DFT results

HSE06 (relaxed in HSE06) gives a-In-Ga-Zn-O (In:Ga:Zn = 1:2:1) containing an O_i defect (at a site where it rests at charge 0 as a peroxide ion, with O bonded to In at 2.14 Å, In at 2.20 Å, and O bonded to Zn at 2.01 Å, Zn at 2.21 Å, In at 2.25 Å) (remark: a learned potential made the glass; not checked against measurements, and a related check on crystals missed; one site in one model) an effective U of the defect of -1.28 eV.
scalar-relativistic r²SCAN predicts that an isolated pair of neutral Sc and Nb atoms (lowest electronic state found, positive if the Nb end is positive) has a permanent dipole moment (PDM) at R = 2 Å of -1.85 D.
r2SCAN predicts that an intrinsic stacking fault parallel to (111) in randomly alloyed cubic (zinc-blende) Al0.25In0.75As (no segregation) has a dilatation normal to the fault of 0.022 Å.
LAK on r²SCAN geometries predicts that an O atom (bonded to 2 Ga and 1 Zn; to 2 Ga and 2 Zn without the defect; 3.00 Å from the defect) at an O vacancy holding one H (charge -1; as H on metal; the missing O was bonded to 1 Ga and 3 Zn; nearest metals Zn at 1.5 Å, Zn at 1.6 Å, Zn at 1.8 Å, Zn at 2.0 Å and Zn at 3.3 Å) in non-crystalline Ga-Zn oxide of metal composition Ga:Zn = 1:2 (remark: such values missed their lab check; a learned potential made the glass; metals trap two of the electrons, and in HSE06 such forms are almost never as stable as charge +1) has a ¹⁷O quadrupolar coupling constant C_Q of 4.39 MHz.